DFT results

* Ta2Mo2C3 (#12), (0 1 0) surface plane, 6.2 Å thick film: HSE (remark: doubtful: it includes the strain energy of another functional's geometry) surface energy per unit area 3.55 J/m^2